Calculated properties

## β-MgAgSb
DFT (r2SCAN) results
formation energy E_f of the most favorable swap defect between two different elements: 0.35 eV

## CuGeAsSe in Pca21, elements: metals
DFT (r2SCAN) results
formation energy E_f of the most favorable swap defect between two different elements: 0.94 eV

## TiCo6P4 in P-6m2
DFT (r2SCAN) results
formation energy E_f of the most favorable swap defect between two different elements: 1.83 eV

## TiFe5 in Cmmm
DFT (r2SCAN) results
formation energy E_f of the most favorable swap defect between two different elements: 0.25 eV